Simulation summary

At the ωB97M-V//r2SCAN+rVV10 level, the etch step (*O)2SiF2 + HF(g) → (*O)SiF3 + *OH (HF breaking the Si-O back bond; once the site has reacted with 1 HF) on OH-terminated a-SiO2, 4.1 OH/nm² (one Si at the site coordinated before the step to F at 1.57 and 1.58 Å and O at 1.59 and 1.61 Å, 1.45 nm² simulation cell) (remark: not checked against measurements; one patch of a glass that a learned potential made; one site of one small amorphous model; the surface is metastable, as it has a lower form) shows a ΔE_ads before reaction (negative if bound) of -0.60 eV and a reaction energy relative to the separated reactants of -0.62 eV.

At the r2SCAN meta-GGA level, an O atom (bonded to 2 In and 2 Zn; 3.80 Å from the defect) at interstitial H (charge +1; as a hydroxyl; nearest metals Ga at 2.6 Å, In at 2.6 Å, Zn at 2.6 Å, Zn at 2.9 Å and Ga at 3.2 Å) in InGaZnO4 (amorphous) (remark: not checked against measurements; a learned potential made the glass; includes a lasting rearrangement of the glass; without the cell's charged background, about 0.2 eV higher per unit of positive charge; with the core hole its sign may differ) shows an initial-state O 1s core-level shift (CLS) from the mean O binding energy in the defect-free film of -0.33 eV and an initial-state O 1s core-level binding energy shift relative to the same atom in the defect-free structure of -0.23 eV.

According to ωB97M-V//ωB97X-D3(BJ), the gas-phase dissociative ionization e⁻ + SiMe(OEt) → SiMe⁺ + OEt + 2 e⁻ (remark: not checked against measurements; a structure keeps a stray imaginary mode) has a thermochemical reaction threshold ΔE(0 K) of 11.50 eV.

At the CCSD(T) with measured sublimation enthalpies and rev-vdW-DF2's formation energy of the solid level, the reaction 5/2 [AlCl3]2(g) + TiF4(g) + 7/2 H2(g) → TiAl(s) + 4 AlCl2F(g) + 7 HCl(g) shows an enthalpy of reaction at 298 K of 9.59 eV.

At the r2SCAN+rVV10//rev-vdW-DF2 level, the decomposition of surface-bound AlH2Cl to surface-bound AlHCl and hydrogen adatom on Ru(0001) (remark: this method puts whole depositions too far uphill) shows a ΔrE for separately adsorbed species of -0.02 eV.

According to HSE06 hybrid DFT, a Mg-on-Sn substitution (Mg(Sn)) in rutile SnO2 (P42/mnm, tetragonal) (remark: this charge state isn't settled) has a Mg–O nearest-neighbour bond length for charge +2 of 1.89 Å, an off-centre displacement of the Mg atom at charge +2 of 0.39 Å, a Mg–O nearest-neighbour bond length for charge +1 of 1.90 Å, an off-centre displacement of the Mg atom at charge +1 of 0.35 Å, a Mg–O nearest-neighbour bond length for charge 0 of 1.94 Å and an off-centre displacement of the Mg atom at charge 0 of 0.28 Å.

At the HISS level, a defect pair of interstitial H and Sn at a substitutional site (H(i)–Sn(Si)) in diamond cubic Si (Fd-3m, cubic) (total spin moment of 0 μB in the +1 charge state and 1 μB in the 0 charge state, with a metastable structure in the +1 charge state) (remark: one charge is never the lowest (negative U); such values missed their lab check) shows a vertical emission energy for radiative electron capture at charge state +1 of 1.01 eV, a vertical photoionisation energy for electron release from charge state 0 of 1.35 eV, a vertical emission energy for radiative hole capture at charge state 0 of 0.07 eV and a vertical hole photoionization energy of the defect in charge state +1 of 0.41 eV.

According to HSE06 hybrid DFT, O_N in the TiN(111)/a-HfO2/TiN(111) stack with 5.2 excess O per nm² (located in the electrode at a distance of 1.1 Å from interface #1, CN = 6 (Ti), areal concentration 8.6×10¹³ cm⁻²) (remark: one site in one model; run without spin) has a Bader charge of the O atom of -1.52 e.

According to transition-state theory on r2SCAN+rVV10, the reaction [C5H4N]* + Hf(OtBu)4 → OtBu* + [C5H4N]Hf(OtBu)3* (Hf(OtBu)4 = tetrakis(tert-butoxo)hafnium) at a full inhibitor layer of pyridine (bound by pyridine → C5H4N* + ½ H2; 4.7 per nm²) on bare Cu(111) (1.48 nm² cell, gas at 10 Pa) (remark: not checked against measurements; a surface atom is drawn up, over an unknown barrier; from a constrained structure, not a true saddle; the final products' energy is unknown; with estimated vibrations) has a log10(r_net / s⁻¹) per site at 150 °C, competing reactions neglected of -49.9, a log10(r_net / s⁻¹) per site at 250 °C, competing reactions neglected of -41.2 and a log10(r_net / s⁻¹) per site at 350 °C, competing reactions neglected of -35.3.

At the r2SCAN on r2SCAN+rVV10 geometries level, one HCl molecule in hydrogenated amorphous silicon-carbon alloy (a-SiC:H) with 42 at.% H (model composition Si40C44H60) (closest guest–host pair H···H at 0.96 Å, in one cell's bottleneck centred 1.48 Å from the nearest atom of the glass without the guest) (remark: not checked against measurements; the glass is a bond-switching model; for the intact gas, which may also react with the glass; the gas reacts beyond the saddle) shows an activation energy of permeability (peak of the lowest-barrier path across the glass, gas-phase reference) of 2.71 eV and an activation energy for diffusion, from the most stable site to the top of the easiest path through the glass of 2.16 eV.

According to harmonic transition-state theory on rev-vdW-DF2, the decomposition of surface-bound CH2NH2 to surface-bound CH2NH and hydrogen adatom on Ni(111) (remark: this method missed its lab check on barriers) has a log10(k1/s⁻¹), forward step, T = 200 °C of 3.9, a log10(k1/s⁻¹), forward step, T = 300 °C of 5.6, a log10(k1/s⁻¹), forward step, T = 400 °C of 6.8 and a base-10 logarithm of the per-site reverse rate constant in s⁻¹ at 300 °C and unit coverages of 4.5.

At the rev-vdW-DF2 level, In_5 cluster on the clean α-Al2O3(0001) surface (most stable cluster geometry obtained, surface reaction not included) (remark: the same calculation in r2SCAN+rVV10 missed its lab check; the flat form isn't level) shows an average adatom–adatom binding energy per atom of the cluster, isolated-adatom reference (positive = attractive) of 0.48 eV, a reaction energy for cluster(N) → cluster(N−1) + isolated adatom, all adsorbed of 0.64 eV, a per-atom atomisation energy of the adsorbed cluster into gas-phase atoms, leaving the clean slab of 2.07 eV and a fragmentation energy into adsorbed clusters of 3 and 2 atoms of 0.93 eV.

At the r2SCAN+rVV10 level, the reaction O-H* + InMe3 → O-InMe2* + CH4 (first ligand exchange) on hydroxylated monoclinic HfO2(001), with 7.6 bridging OH per nm² (periodic cell with a 1.06 nm² cross section) shows an ε_HOMO of the starting slab relative to the vacuum level of -7.11 eV, a slab LUMO energy relative to vacuum before the reaction step of -2.31 eV and a change in the supercell dipole moment along the outward surface normal from the pre-reaction surface to the TS of 0.05 e Å.

According to r2SCAN+rVV10//rev-vdW-DF2, surface decomposition of HCHO* to HCO* + H* on the Si termination of NiSi2(111) (remark: not checked against measurements) has a ΔrE for separately adsorbed species of 0.49 eV.

At the a collision-limit estimate on r2SCAN-D4//PBE0-D3(BJ) level, the gas-phase reaction B(nPr)3 → B(nPr)2 + nPr (remark: not checked against measurements) shows a log10 of the upper-bound first-order rate constant (s⁻¹) in the high-pressure limit at 200 °C of -21.1, a log10 of the upper-bound first-order rate constant (s⁻¹) in the high-pressure limit at 300 °C of -13.8 and a log10 of the upper-bound first-order rate constant (s⁻¹) in the high-pressure limit at 400 °C of -8.7.

According to LAK on r2SCAN geometries, an O atom (of a hydroxyl; neighbours Zn at 1.97 Å (which has 4 O), Zn at 1.99 Å (5 O), Zn at 2.02 Å (3 O); H at 1.014 Å; 1.01 Å from the defect) at interstitial H (charge -1; as a hydroxyl; nearest metals Zn at 2.2 Å, Zn at 2.3 Å, Zn at 2.4 Å, Zn at 2.6 Å and In at 2.8 Å) in amorphous In-Zn oxide (In:Zn = 1:3) (remark: such values missed their lab check; a learned potential made the glass; it may ionize in a larger cell; metals trap two of the electrons, and in HSE06 such forms are almost never as stable as charge +1) has a nuclear quadrupole coupling constant C_Q of ¹⁷O of -3.41 MHz and a quadrupolar asymmetry parameter ηQ of 0.57.

At the r2SCAN+rVV10 level, a single Cu atom adsorbed on Ta(110) (remark: this method missed its lab check on barriers) shows an Ed (hopping, easiest direction) of 0.317 eV.

At the r2SCAN meta-GGA level, γ-MoC (P-6m2, hexagonal) shows a unit cell dimension a of 2.911 Å and a c-axis length of 2.817 Å. In the lab, it shows a = 2.9, c = 2.81 Å (simple hexagonal).

At the harmonic transition-state theory on optB88-vdW//rev-vdW-DF2 level, the decomposition of surface-bound PF2 to surface-bound PF and fluorine adatom on Ir(111) (remark: the same calculation in rev-vdW-DF2 missed its lab check on barriers) shows a log10(k1/s⁻¹), forward step, T = 200 °C of 2.5, a log10(k1/s⁻¹), forward step, T = 300 °C of 4.3, a log10(k1/s⁻¹), forward step, T = 400 °C of 5.6 and a base-10 logarithm of the per-site reverse rate constant in s⁻¹ at 300 °C and unit coverages of 9.1.

At the ωB97M-V//r2SCAN+rVV10 level, an inhibitor layer of butanethiol (bound by BuSH + OH* → C4H9S* + H2O) on hydroxylated m-ZrO2(-111) surface (4.5 bridging OH/nm²) (lateral cell area: 1.33 nm²) (remark: r2SCAN+rVV10 missed its lab check on layers' densities and losses) shows a coverage-dependent reaction energy per added molecule (0 to 0.8 molecules per nm²) of -0.40 eV, a coverage-dependent reaction energy per added molecule (0.8 to 1.5 molecules per nm²) of -0.39 eV, a coverage-dependent reaction energy per added molecule (1.5 to 2.3 molecules per nm²) of -0.42 eV, a coverage-dependent reaction energy per added molecule (2.3 to 3 molecules per nm²) of 0.06 eV and a coverage-dependent reaction energy per added molecule (3 to 3.8 molecules per nm²) of 0.18 eV.

At the rev-vdW-DF2 level, TiBr4 adsorbed on a bare TiN(100) slab (0.86 intact molecules per nm²) shows a shortest Ti-N bond length between adsorbate and surface of 1.96 Å.

At the ωB97M-V//ωB97X-D3(BJ) level, the gas-phase protolysis Co(tmeda)Cl2 + HI → Co(tmeda)ClI + HCl (tmeda: tetramethylethylenediamine) (remark: this method missed its lab check on activation energies) shows a ΔH_act at 298 K (quartet PES, separated reactants as zero) of 4.3 kJ/mol.